{"formula": "HCN on the silicon-terminated PtSi(011) surface, Miller index referred to axes b < a < c", "xc": "detailed balance with unit sticking on r2SCAN+rVV10//rev-vdW-DF2", "remark": "the same calculation in rev-vdW-DF2 missed its lab check on binding energies", "log10(kd/s⁻¹) for desorption at 200 °C": 2.5, "log10(kd/s⁻¹) for desorption at 300 °C": 5.0, "log10(kd/s⁻¹) for desorption at 400 °C": 6.7}
{"formula": "SiHBr3 adsorbed on Si-terminated TiSi(210) (axes b < c < a)", "xc": "detailed balance with unit sticking on r2SCAN+rVV10//rev-vdW-DF2", "remark": "the same calculation in rev-vdW-DF2 missed its lab check on binding energies; some starts fell apart, so it may be short-lived", "log10(kd/s⁻¹) for desorption at 200 °C": -1.1, "log10(kd/s⁻¹) for desorption at 300 °C": 2.0, "log10(kd/s⁻¹) for desorption at 400 °C": 4.1}
{"formula": "adsorbed Al(CH₃)ClI on Al-terminated θ-CuAl₂(001)", "xc": "detailed balance with unit sticking on rev-vdW-DF2", "remark": "this method missed its lab check on binding energies", "log10(kd/s⁻¹) for desorption at 200 °C": -1.0, "log10(kd/s⁻¹) for desorption at 300 °C": 2.2, "log10(kd/s⁻¹) for desorption at 400 °C": 4.4}
{"formula": "HF on Ni-terminated δ-Ni₂Si(100), indexed with b < a < c", "xc": "detailed balance with unit sticking on optB88-vdW//rev-vdW-DF2", "remark": "the same calculation in rev-vdW-DF2 missed its lab check on binding energies", "log10(kd/s⁻¹) for desorption at 200 °C": 11.4, "log10(kd/s⁻¹) for desorption at 300 °C": 11.8, "log10(kd/s⁻¹) for desorption at 400 °C": 12.1}
{"formula": "tmeda adsorbed on Ni/Si-terminated NiSi(010) (axes b < a < c)", "case": "tmeda: tetramethylethylenediamine", "xc": "detailed balance with unit sticking on r2SCAN+rVV10//rev-vdW-DF2", "remark": "the same calculation in rev-vdW-DF2 missed its lab check on binding energies", "log10(kd/s⁻¹) for desorption at 200 °C": 0.5, "log10(kd/s⁻¹) for desorption at 300 °C": 3.7, "log10(kd/s⁻¹) for desorption at 400 °C": 5.9}
{"formula": "MoCl5 adsorbed on Mo/Si-terminated tetragonal MoSi2(110)", "xc": "detailed balance with unit sticking on r2SCAN+rVV10//rev-vdW-DF2", "remark": "the same calculation in rev-vdW-DF2 missed its lab check on binding energies", "log10(kd/s⁻¹) for desorption at 200 °C": -44.9, "log10(kd/s⁻¹) for desorption at 300 °C": -33.9, "log10(kd/s⁻¹) for desorption at 400 °C": -26.1}
{"formula": "CH4 adsorbed on Si-terminated ZrSi2(021) (axes c < a < b)", "xc": "detailed balance with unit sticking on rev-vdW-DF2", "remark": "this method missed its lab check on binding energies", "log10(kd/s⁻¹) for desorption at 200 °C": 11.3, "log10(kd/s⁻¹) for desorption at 300 °C": 11.3, "log10(kd/s⁻¹) for desorption at 400 °C": 11.3}
{"formula": "C₂H₄ on the mixed aluminum/nickel-terminated NiAl (110) surface", "xc": "detailed balance with unit sticking on r2SCAN+rVV10//rev-vdW-DF2", "remark": "the same calculation in rev-vdW-DF2 missed its lab check on binding energies", "log10(kd/s⁻¹) for desorption at 200 °C": 9.7, "log10(kd/s⁻¹) for desorption at 300 °C": 10.7, "log10(kd/s⁻¹) for desorption at 400 °C": 11.4}
{"formula": "SiH₄ adsorbed on the Cu(111) surface", "xc": "detailed balance with unit sticking on r2SCAN+rVV10//rev-vdW-DF2", "remark": "the same calculation in rev-vdW-DF2 missed its lab check on binding energies", "log10(kd/s⁻¹) for desorption at 200 °C": 8.6, "log10(kd/s⁻¹) for desorption at 300 °C": 9.7, "log10(kd/s⁻¹) for desorption at 400 °C": 10.5}
{"formula": "HCN on the mixed aluminum/iridium-terminated IrAl (110) surface", "xc": "detailed balance with unit sticking on optB88-vdW//rev-vdW-DF2", "remark": "the same calculation in rev-vdW-DF2 missed its lab check on binding energies", "log10(kd/s⁻¹) for desorption at 200 °C": 5.7, "log10(kd/s⁻¹) for desorption at 300 °C": 7.7, "log10(kd/s⁻¹) for desorption at 400 °C": 9.0}
{"formula": "CH₄ adsorbed on the Mo(321) surface", "xc": "detailed balance with unit sticking on r2SCAN+rVV10//rev-vdW-DF2", "remark": "the same calculation in rev-vdW-DF2 missed its lab check on binding energies", "log10(kd/s⁻¹) for desorption at 200 °C": 10.6, "log10(kd/s⁻¹) for desorption at 300 °C": 11.1, "log10(kd/s⁻¹) for desorption at 400 °C": 11.4}
{"formula": "Si₂H₆ adsorbed on Si-terminated t-WSi₂(112)", "xc": "detailed balance with unit sticking on rev-vdW-DF2", "remark": "this method missed its lab check on binding energies", "log10(kd/s⁻¹) for desorption at 200 °C": 11.4, "log10(kd/s⁻¹) for desorption at 300 °C": 12.0, "log10(kd/s⁻¹) for desorption at 400 °C": 12.3}
{"formula": "C₆H₆ adsorbed on the Rh(111) surface", "xc": "detailed balance with unit sticking on r2SCAN+rVV10//rev-vdW-DF2", "remark": "the same calculation in rev-vdW-DF2 missed its lab check on binding energies; some starts fell apart, so it may be short-lived; the slab's lower magnetic state isn't used", "log10(kd/s⁻¹) for desorption at 200 °C": -12.2, "log10(kd/s⁻¹) for desorption at 300 °C": -7.1, "log10(kd/s⁻¹) for desorption at 400 °C": -3.5}
{"formula": "CH3CHCH2 adsorbed on Ni(111)", "xc": "detailed balance with unit sticking on optB88-vdW//rev-vdW-DF2", "remark": "the same calculation in rev-vdW-DF2 missed its lab check on binding energies", "log10(kd/s⁻¹) for desorption at 200 °C": 6.5, "log10(kd/s⁻¹) for desorption at 300 °C": 8.4, "log10(kd/s⁻¹) for desorption at 400 °C": 9.6}
{"formula": "chd adsorbed on Ru(10-11)", "case": "chd: 1,3-cyclohexadiene", "xc": "detailed balance with unit sticking on optB88-vdW//rev-vdW-DF2", "remark": "the same calculation in rev-vdW-DF2 missed its lab check on binding energies; some starts fell apart, so it may be short-lived", "log10(kd/s⁻¹) for desorption at 200 °C": -8.4, "log10(kd/s⁻¹) for desorption at 300 °C": -3.7, "log10(kd/s⁻¹) for desorption at 400 °C": -0.4}
{"formula": "surface-bound cyclo[CH(SiH₃)CHCHCHCH] on Si-terminated TiSi₂(111) in the C54 structure", "xc": "detailed balance with unit sticking on optB88-vdW//rev-vdW-DF2", "remark": "the same calculation in rev-vdW-DF2 missed its lab check on binding energies; some starts fell apart, so it may be short-lived", "log10(kd/s⁻¹) for desorption at 200 °C": 10.5, "log10(kd/s⁻¹) for desorption at 300 °C": 11.6, "log10(kd/s⁻¹) for desorption at 400 °C": 12.3}